crystal; space group; case; theory; remark; result
dititanium carbide (Ti2C); I41/amd, no. 141; -; HSE12s; -; density of states within about 0.4 eV of the Fermi level 0.365 states/eV per atom
CsRbBi2S4 (100); C2, no. 5; 7.8 Å film; mBEEF; doubtful: it includes the strain energy of another functional's geometry; surface energy 0.20 J/m²
HfTi2C (100); Cmmm, no. 65; 6.9 Å film; DFT (LDA); -; density of states within about 0.2 eV of the Fermi level 1.147 states/eV per atom
Fe12PtPd3; Im-3m, no. 229; neutral point defect V_Fe, 32-atom cell; DFT-PBEsol; -; "density of states within about 0.4 eV of the Fermi level 1.152 states/eV per atom; spin polarisation near the Fermi level -45.06 %; net spin moment of the cell 64.71 μB; largest spin moment on one atom 2.772 μB"